DFT results

Q: What does HSE06 at r2SCAN's lattice give for Si on Y's site next to Zr on Y's site in cubic Y2O3 in Ia-3 (charge -2, C1 symmetry)?
A: The average distance between the defect Si atom and 2 neighboring O atoms is 1.786 Å.

Task: estimate the RPBE at r2SCAN's lattice result for a Mg–Si defect pair (Mg_Hf–Si_Hf) in HfO₂ in #29 (C1 geometry, q = -2) (remark: the structure may be metastable in r2SCAN).
Answer: average distance between the defect Si atom and 2 neighboring O atoms 1.692 Å